With r2SCAN ΔSCF on r2SCAN+rVV10 geometries, we obtain for a C atom (in C10H9Co2O4; bonded to 2 C and 2 Co) of reacted dicobalt hexacarbonyl tert-butylacetylene (split into C10H9Co2O4 (on Al and Ru), 2 × CO (on Ru) and H (on Ru)) on bare RuAl (110) substrate (adsorbate coverage of 1.00 per nm²) (remark: its lab check passed, but had no case like this; other products may be lower) a core-level C 1s binding energy (from the Fermi level, calibrated to one measured line) of 283.40 eV.
Calculations on a C atom (bonded to 3 H and N; one of 2 alike) of intact adsorbed HNMe2 on TiN(111), with a full layer of O in the places of the next N, and H on one O in three (coverage 1.08 per nm²) with PBEsol ΔSCF on r2SCAN+rVV10 geometries (remark: its lab check passed, but had no case like this; an idealized termination; at best metastable, as a reacted form is lower; the hole is probably overscreened in this small cell) yield a core-level C 1s binding energy (from the Fermi level, calibrated to one measured line) of 287.28 eV.
With r2SCAN ΔSCF on r2SCAN+rVV10 geometries, we obtain for a C atom (in C8H24N4Ta; bonded to 3 H and N; one of 8 alike) of the adsorbed product of the step O-H* + Ta(NMe2)5 → O-Ta(NMe2)4* + HNMe2 on (0001)-oriented α-Al₂O₃ with its surface hydroxylated to 15.3 bridging OH per nm² (adsorbate coverage of 0.73 per nm²) (remark: its lab check passed, but had no case like this; the product may have lower forms) a core-level C 1s binding energy (from the vacuum level of the adsorbate-free surface, calibrated to one measured line) of 289.44 eV.
Calculations on a C atom (in C7H6O; bonded to 3 C) of reacted benzaldehyde (inserted into a surface Si-Si bond) on (2×1)-reconstructed Si(100) surface with one Si–OH and one Si–H per dimer, all Si–OH on the same side of the row (adsorbate coverage of 0.85 per nm²) with r2SCAN ΔSCF on r2SCAN+rVV10 geometries (remark: its lab check passed, but had no case like this; other products may be lower) yield a core-level C 1s binding energy (from the vacuum level of the adsorbate-free surface, calibrated to one measured line) of 289.09 eV.
With r2SCAN ΔSCF on r2SCAN+rVV10 geometries, we obtain for a C atom (in C8H10ORu; bonded to 2 H, C and Ru) of reacted RuCpEt(CO)2 (split into C8H10ORu (on Ru) and CO (on Ru)) on Ru(0001) (clean surface) (adsorbate coverage of 0.99 per nm²) (remark: its lab check passed, but had no case like this; other products may be lower) a core-level C 1s binding energy (from the Fermi level, calibrated to one measured line) of 283.30 eV.
With r2SCAN ΔSCF on r2SCAN+rVV10 geometries, we obtain for a C atom (bonded to H and 2 C, and to Si and Co of the surface; one of 6 alike) of intact adsorbed benzene on uncovered (111) face of CoSi₂ with a terminal silicon–cobalt–silicon trilayer (adsorbate coverage of 0.91 per nm²) (remark: its lab check passed, but had no case like this) a core-level C 1s binding energy (from the Fermi level, calibrated to one measured line) of 284.82 eV.
Calculations on a C atom (in C10H10ClHf; bonded to H, 2 C and Hf; one of 10 alike) of the adsorbed product of the step O-H* + HfCp2Cl2 → O-Hf(C5H5)2Cl* + HCl on HfO₂(1̄11) (monoclinic, hydroxylated, 2.3 terminal OH nm⁻² + 2.3 bridging OH nm⁻²) (adsorbate coverage of 0.76 per nm²) with r2SCAN ΔSCF on r2SCAN+rVV10 geometries (remark: its lab check passed, but had no case like this; the product may have lower forms) yield a core-level C 1s binding energy (from the vacuum level of the adsorbate-free surface, calibrated to one measured line) of 289.94 eV.
Calculations on a C atom (in C10H29N4Ta; bonded to N and 3 C) of reacted Ta(NtBu)(NMe2)3 (turned into C10H29N4Ta (with H2 from the slab, on O)) on (101) surface of α-cristobalite SiO₂ with a single-silanol density of 4.9 nm⁻² (adsorbate coverage of 0.61 per nm²) with HSE06 ΔSCF on r2SCAN+rVV10 geometries (remark: its lab check passed, but had no case like this; other products may be lower) yield a core-level C 1s binding energy (from the vacuum level of the adsorbate-free surface, calibrated to one measured line) of 291.75 eV.
With r2SCAN ΔSCF on r2SCAN+rVV10 geometries, we obtain for a C atom (in C3H3N2; bonded to 2 N, and to 2 Mo of the surface) of reacted imidazole (split into C3H3N2 (on Mo) and H (on Mo)) on Mo(110) with one threefold-site O atom per two top-layer Mo atoms (2×1 periodicity) (adsorbate coverage of 0.89 per nm²) (remark: its lab check passed, but had no case like this; other products may be lower) a core-level C 1s binding energy (from the Fermi level, calibrated to one measured line) of 285.15 eV.
Calculations on a C atom (in C2H5Zn; bonded to 2 H, C and Zn) of the adsorbed product of the step O-H* + ZnEt2 → O-ZnEt* + C2H6 on hydroxylated wurtzite ZnO(0001) (5.6 bridging OH/nm²) (adsorbate coverage of 0.92 per nm²) with r2SCAN ΔSCF on r2SCAN+rVV10 geometries (remark: its lab check passed, but had no case like this; the slab has an unscreened polarization field; the slab's own field lowers the top's lines by roughly 0.2 eV against the substrate's; the product may have lower forms) yield a core-level C 1s binding energy (from the vacuum level of the adsorbate-free surface, calibrated to one measured line) of 287.17 eV.
Calculations on a C atom (in C4H10AlO; bonded to 3 H and C; C-C 1.51 Å) of reacted AlMe2(OiPr) (split into C4H10AlO (on Ir and O) and CH3 (on O)) on Ir(111), with a quarter layer of O in fcc hollows (2×2) (coverage 0.98 per nm²) with RPBE ΔSCF on r2SCAN+rVV10 geometries (remark: its lab check passed, but had no case like this; other products may be lower) yield a core-level C 1s binding energy (from the Fermi level, calibrated to one measured line) of 283.99 eV.
With HSE06 ΔSCF on r2SCAN+rVV10 geometries, we obtain for a C atom (bonded to 2 H, N and C; one of 4 alike) of gaseous bis(diethylamino)silane (SiH2(NEt2)2) (isolated molecular species) a core-level C 1s binding energy (from the vacuum level, calibrated to one measured line) of 291.18 eV and a core-level C 1s binding-energy shift (relative to C bonded to 4 H in gaseous CH4) of 0.34 eV.